{"formula": "SrMgGe2O6", "sg": "C2/c, #15", "xc": "r2SCAN", "nearest-neighbour Ge–O distance [angstrom]": 1.72, "nearest-neighbour Mg–O distance [angstrom]": 2.07, "nearest-neighbour Sr–O distance [angstrom]": 2.52}
{"formula": "Pd5AuZn6", "sg": "Cmmm, #65", "xc": "r2SCAN", "nearest-neighbour Pd–Zn distance [angstrom]": 2.63, "nearest-neighbour Au–Zn distance [angstrom]": 2.71}
{"formula": "zirconium selenite", "sg": "P-3m1, #164", "xc": "r2SCAN+rVV10", "nearest-neighbour Se–O distance [angstrom]": 1.69, "nearest-neighbour Zr–O distance [angstrom]": 2.07}
{"formula": "Y8SnAs3Te4", "sg": "R-3m", "xc": "r2SCAN+rVV10", "nearest-neighbour Y–As distance [angstrom]": 2.89, "nearest-neighbour Y–Sn distance [angstrom]": 2.96, "nearest-neighbour Y–Te distance [angstrom]": 3.08}
{"formula": "BaCa2Cu", "sg": "Cmcm, #63", "xc": "r2SCAN", "nearest-neighbour Ca–Cu distance [angstrom]": 3.02, "nearest-neighbour Ba–Cu distance [angstrom]": 3.25}
{"formula": "Al2AmSe4", "sg": "Cccm, #66", "xc": "r2SCAN+rVV10", "nearest-neighbour Al–Se distance [angstrom]": 2.38, "nearest-neighbour Am–Se distance [angstrom]": 3.18}
{"formula": "Ni2AuSe4", "sg": "P-1, #2", "xc": "r2SCAN", "nearest-neighbour Ni–Se distance [angstrom]": 2.30, "nearest-neighbour Au–Se distance [angstrom]": 2.53}
{"formula": "Ba3Ga4Al2", "sg": "C2/m", "xc": "r2SCAN", "nearest-neighbour Ga–Ga distance [angstrom]": 2.54, "nearest-neighbour Ga–Al distance [angstrom]": 2.62, "nearest-neighbour Ba–Ga distance [angstrom]": 3.40}
{"formula": "V2Pd9Sb", "sg": "P4/mmm, #123", "xc": "r2SCAN", "nearest-neighbour V–Pd distance [angstrom]": 2.72, "nearest-neighbour Pd–Pd distance [angstrom]": 2.73, "nearest-neighbour Pd–Sb distance [angstrom]": 2.78}
{"formula": "Rb3LiPu2O9", "sg": "P-3m1", "xc": "r2SCAN", "nearest-neighbour Pu–O distance [angstrom]": 1.92, "nearest-neighbour Li–O distance [angstrom]": 2.35, "nearest-neighbour Rb–O distance [angstrom]": 2.98}
{"formula": "goosecreekite (CaAl2Si6O16·5H2O)", "xc": "r2SCAN", "nearest-neighbour H–O distance [angstrom]": 0.97, "nearest-neighbour Si–O distance [angstrom]": 1.59, "nearest-neighbour Al–O distance [angstrom]": 1.74, "nearest-neighbour Ca–O distance [angstrom]": 2.34}
{"formula": "LaRhBi3", "sg": "Pbcm, #57", "xc": "r2SCAN+rVV10", "nearest-neighbour Rh–Bi distance [angstrom]": 2.76, "nearest-neighbour Bi–Bi distance [angstrom]": 3.15, "nearest-neighbour La–Bi distance [angstrom]": 3.32}
{"formula": "BaNbF6", "sg": "R-3m, #166", "xc": "r2SCAN", "nearest-neighbour Nb–F distance [angstrom]": 1.98, "nearest-neighbour Ba–F distance [angstrom]": 2.77}
{"formula": "Ca2NiIr3As4", "sg": "P-4m2, #115", "xc": "r2SCAN", "nearest-neighbour Ir–As distance [angstrom]": 2.44, "nearest-neighbour Ni–As distance [angstrom]": 2.48, "nearest-neighbour Ca–As distance [angstrom]": 3.22}
{"formula": "Fr2LiInAs2", "sg": "Ibam, #72", "xc": "r2SCAN+rVV10", "nearest-neighbour In–As distance [angstrom]": 2.71, "nearest-neighbour Li–As distance [angstrom]": 2.82, "nearest-neighbour Fr–As distance [angstrom]": 3.65}
{"formula": "MgZrRh", "sg": "Pnma, #62", "xc": "r2SCAN", "nearest-neighbour Zr–Rh distance [angstrom]": 2.60, "nearest-neighbour Mg–Rh distance [angstrom]": 2.65}
{"formula": "Ca2Pt3CuAs4", "sg": "P-4m2, #115", "xc": "r2SCAN", "nearest-neighbour Pt–As distance [angstrom]": 2.45, "nearest-neighbour Cu–As distance [angstrom]": 2.55, "nearest-neighbour Ca–As distance [angstrom]": 3.25}
{"formula": "Cs3AuH4", "sg": "Imm2, #44", "xc": "r2SCAN+rVV10", "nearest-neighbour Au–H distance [angstrom]": 1.69, "nearest-neighbour Cs–H distance [angstrom]": 2.88}
{"formula": "TiTcCoGe", "sg": "F-43m", "xc": "r2SCAN", "nearest-neighbour Tc–Ge distance [angstrom]": 2.57, "nearest-neighbour Ti–Co distance [angstrom]": 2.57}
{"formula": "CsUO2(SeO3)Cl", "sg": "P21/c", "xc": "r2SCAN", "nearest-neighbour Se–O distance [angstrom]": 1.69, "nearest-neighbour U–O distance [angstrom]": 1.78, "nearest-neighbour U–Cl distance [angstrom]": 2.70, "nearest-neighbour Cs–O distance [angstrom]": 3.11}
{"formula": "AcFeO3", "sg": "Imma, #74", "xc": "r2SCAN+U", "nearest-neighbour Fe–O distance [angstrom]": 2.01, "nearest-neighbour Ac–O distance [angstrom]": 2.55}
{"formula": "Sr2CoIr2", "sg": "Immm, #71", "xc": "r2SCAN", "nearest-neighbour Ir–Ir distance [angstrom]": 2.51, "nearest-neighbour Co–Ir distance [angstrom]": 2.56, "nearest-neighbour Sr–Ir distance [angstrom]": 3.16}
{"formula": "C6H13O3PSe", "sg": "Cc, #9", "xc": "r2SCAN+rVV10", "nearest-neighbour C–H distance [angstrom]": 1.09, "nearest-neighbour C–O distance [angstrom]": 1.46, "nearest-neighbour P–O distance [angstrom]": 1.47, "nearest-neighbour C–C distance [angstrom]": 1.53, "nearest-neighbour C–Se distance [angstrom]": 1.97}
{"formula": "C18H18Cl2N2O2", "sg": "P-1, #2", "xc": "r2SCAN+rVV10", "nearest-neighbour H–O distance [angstrom]": 1.00, "nearest-neighbour H–N distance [angstrom]": 1.01, "nearest-neighbour C–H distance [angstrom]": 1.08, "nearest-neighbour C–O distance [angstrom]": 1.35, "nearest-neighbour C–C distance [angstrom]": 1.39, "nearest-neighbour C–Cl distance [angstrom]": 1.74}
{"formula": "TaNbVMo", "sg": "Imm2, #44", "xc": "r2SCAN", "nearest-neighbour V–Mo distance [angstrom]": 2.66, "nearest-neighbour Nb–Mo distance [angstrom]": 2.73, "nearest-neighbour Ta–Mo distance [angstrom]": 2.76}
{"formula": "CsSnBrF2", "sg": "Cm", "xc": "r2SCAN+rVV10", "nearest-neighbour Sn–F distance [angstrom]": 2.06, "nearest-neighbour Sn–Br distance [angstrom]": 2.86, "nearest-neighbour Cs–F distance [angstrom]": 2.90}
{"formula": "Eu4B4O11F2", "sg": "C2/c, #15", "xc": "r2SCAN", "nearest-neighbour B–O distance [angstrom]": 1.36, "nearest-neighbour Eu–O distance [angstrom]": 2.32, "nearest-neighbour Eu–F distance [angstrom]": 2.44}
{"formula": "Ba3Ca13", "sg": "P-6m2, #187", "xc": "r2SCAN", "nearest-neighbour Ca–Ca distance [angstrom]": 3.97, "nearest-neighbour Ba–Ca distance [angstrom]": 4.06}
{"formula": "IrZn2", "sg": "I4/mmm", "xc": "r2SCAN", "nearest-neighbour Ir–Zn distance [angstrom]": 2.60}
{"formula": "Bi4SnS7", "sg": "P21/m", "xc": "r2SCAN+rVV10", "nearest-neighbour Bi–S distance [angstrom]": 2.53, "nearest-neighbour Sn–S distance [angstrom]": 2.71}
{"formula": "Sc2ZrSe", "sg": "Cmcm, #63", "xc": "r2SCAN", "nearest-neighbour Sc–Se distance [angstrom]": 2.75, "nearest-neighbour Zr–Se distance [angstrom]": 2.84}
{"formula": "C10H16Br2N2Ni", "sg": "P-1, #2", "xc": "r2SCAN+rVV10", "nearest-neighbour N–H distance [angstrom]": 1.03, "nearest-neighbour H–C distance [angstrom]": 1.08, "nearest-neighbour N–C distance [angstrom]": 1.34, "nearest-neighbour N–Ni distance [angstrom]": 1.98, "nearest-neighbour Ni–Br distance [angstrom]": 2.49}